DFT results

Within r2SCAN, β-MnSe is found to have a magnetization M of 0.0 μ_B/atom. Li<sub>7</sub>Lu<sub>2</sub>Ir<sub>3</sub> intermetallic [P4/mmm] was studied in r2SCAN, from the optical spectrum, where its Drude plasma frequency equals 4.89 eV. In experiments on TeI (α, P-1), the electronic permittivity is 12. TeI [C2/m] was studied in r2SCAN+rVV10 with independent particles and HSE06's gap, where its IPA optical dielectric constant equals 12.10, its spread of the absorption onset energy E<sub>onset</sub> between polarisations equals 0.54 eV, its theoretical maximum solar cell efficiency for a film 500 nm thick equals 22.0 % and its α at λ = 589 nm equals 32.85 per μm. Within Boltzmann equation in r2SCAN, RaBrF [P4/nmm] (temperature: 300) is found to have an average κ<sub>L</sub> (r2SCAN, 300 K) of 2.12 W/m-K. Within r2SCAN+rVV10, LuAl3C3 [P63/mmc] is found to have an effective hole mass m<sub>h</sub>* along the direction of largest mass of 1.03 mₑ, a splitting between the top two valence bands at the VBM of 0.30 eV, a smallest vertical gap to the next band up among states near the conduction band edge of 0.17 eV, a minimum energy spacing between the highest and second-highest valence bands near the band edge of 0.21 eV and a limited electron density-of-states effective mass of 0.85 mₑ. Ti<sub>2</sub>TcAg intermetallic [P4/mmm] was studied in PBE, where its magnetization M equals 0.0 μ_B/atom. winstanleyite (TiTe<sub>3</sub>O<sub>8</sub>) (spin-unpolarized) was studied in HSE06, where its formation energy from the elements equals -1.5 eV per atom. BaGa4 [I4/mmm] was studied in r2SCAN, where its flat-surface solar absorptance equals 38 %, its negative of the ratio of the real to the imaginary part of the permittivity at 532 nm equals 0.03, its 532 nm reflectivity equals 58 %, its luminous transmittance in daylight (10 nm film) equals 17 % and its absolute reflectance anisotropy between polarizations at 532 nm equals 2 points. Within HSE06, the barium lanthanum tantalum oxide Ba<sub>2</sub>LaTaO<sub>6</sub> [R-3] is found to have a formation energy from the elements of -3.2 eV per atom. HoBeSiH [P4/nmm] was studied in r2SCAN, where its formation energy from the elements equals -0.6 eV per atom. Within r2SCAN with spin-orbit coupling, Rh6GeBiAs3 [P-6m2] is found to have a r2SCAN average energy separation of spin-split bands at the Fermi level of 54 meV. Within an independent-particle absorption spectrum (r2SCAN, shifted to HSE06's gap), ordered SbOI<sub>0.5</sub>Cl<sub>0.5</sub> [C2/m] is found to have an IPA optical dielectric constant of 4.55, an Abbe coefficient of 13.9, a spread of the absorption onset energy E<sub>onset</sub> between polarisations of 0.59 eV, a birefringence at a wavelength of 350 nm of 0.927, a RI at 350 nm of 2.63 and a theoretical absorption onset offset E<sub>onset</sub> − E<sub>g</sub> of 0.20 eV.